{"formula": "Na3In3SeS5", "sg": "P31m", "xc": "DFT (PBEsol)", "ΔH_f [eV atom⁻¹]": -0.88}
{"formula": "CoSiZn", "sg": "P2_1/m, #11", "xc": "r²SCAN-L", "remark": "doubtful: it includes the strain energy of another functional's geometry", "ΔH_f [eV atom⁻¹]": -0.18}
{"formula": "AgCu2Ga", "sg": "P4/mmm, #123", "xc": "HSE06 hybrid DFT", "remark": "doubtful: it relaxed to a cell whose proportions differ from the given one's by over 8%", "ΔH_f [eV atom⁻¹]": -0.04}
{"formula": "CdSnTe4Tl2", "sg": "I-42m, #121", "xc": "SOGGA11", "ΔH_f [eV atom⁻¹]": -0.33}
{"formula": "BIn4Sb5", "sg": "R3m, #160", "xc": "optB86b-vdW", "remark": "doubtful: it includes the strain energy of another functional's geometry", "ΔH_f [eV atom⁻¹]": 0.20}
{"formula": "Lu3S4", "sg": "C2/m", "xc": "r²SCAN+SOC", "remark": "doubtful: it includes the strain energy of another functional's geometry", "ΔH_f [eV atom⁻¹]": -2.32}
{"formula": "Ga3Ge4InO14", "sg": "R-3m, #166", "xc": "rev-vdW-DF2", "remark": "doubtful: it includes the strain energy of another functional's geometry", "ΔH_f [eV atom⁻¹]": -1.69}
{"formula": "Au2AgGa2", "sg": "P-3m1", "xc": "RPA@PBEsol", "remark": "doubtful: it includes the strain energy of another functional's geometry", "ΔH_f [eV atom⁻¹]": -0.11}
{"formula": "Br5In3Na2", "sg": "C2/m, #12", "xc": "r2SCAN meta-GGA", "ΔH_f [eV atom⁻¹]": -1.23}
{"formula": "AgCu2", "sg": "P6_3/mmc, #194", "xc": "DFT (PBEsol)", "ΔH_f [eV atom⁻¹]": 0.12}
{"formula": "CdMg4SSe4", "sg": "I-4m2, #119", "xc": "HSE06 hybrid DFT", "ΔH_f [eV atom⁻¹]": -1.31}
{"formula": "In2LiNaO4", "sg": "I-4, #82", "xc": "MACE-MPA-0 (machine-learned potential)", "ΔH_f [eV atom⁻¹]": -1.72}